{"formula": "AcSnF₇", "sg": "P2₁", "xc": "DFT (r2SCAN)", "me* (DOS) [m₀]": 0.71, "effective conduction band density of states (300 K) [cm⁻³]": 1.5e+19, "energy difference between the first and second conduction bands [eV]": 0.70, "hole effective mass [m₀]": 15, "mdh* [m₀]": 15, "valence-band effective DOS at 300 K [cm⁻³]": 1.5e+21}
{"formula": "Zr₄SnN₃", "sg": "P6₃/mmc", "xc": "DFT (r2SCAN)", "bulk modulus B0 [GPa]": 189}
{"formula": "Rh₂MnAl", "sg": "P4/mmm", "xc": "DFT (r2SCAN)", "imaginary part of the interband dielectric function at 0.5 eV": 39, "imaginary part of the interband dielectric function at 0.75 eV": 24, "imaginary part of the interband dielectric function at 1 eV": 22, "imaginary part of the interband dielectric function at 1.25 eV": 25, "imaginary part of the interband dielectric function at 1.5 eV": 25, "imaginary part of the interband dielectric function at 2 eV": 17}
{"formula": "Ti₃Pt₂In₃", "sg": "P6̄2m", "xc": "DFT (r2SCAN)", "R at λ = 450 nm [%]": 49, "R at λ = 550 nm [%]": 56, "R at λ = 633 nm [%]": 58, "R at λ = 650 nm [%]": 58}